HSE06 run on Mn3SiC (space group #140) finished: density of states N(E) averaged over approximately EF ± 0.4 eV = 0.441 states/eV per atom, spin polarization near the Fermi level = -18.77 %, maximum site-projected spin moment = 3.550 μB
r2SCAN+SOC run on RhPd4Zn5 (space group P4/mmm) finished: density of states N(E) averaged over approximately EF ± 0.4 eV = 0.263 states/eV per atom
PBEsol run on FePd6Zn5 (space group #12), neutral He_{i} defect, 24-atom cell finished: density of states N(E) averaged over approximately EF ± 0.4 eV = 0.420 states/eV per atom, spin polarization near the Fermi level = -41.52 %, net magnetic moment of the simulation cell (spin only) = 6.862 μB, maximum site-projected spin moment = 3.084 μB
rVV10 run on TaMoS3Te (space group #6), As_{S} defect (site 1 of 6), 1 in 12 finished: density of states N(E) averaged over approximately EF ± 0.4 eV = 0.538 states/eV per atom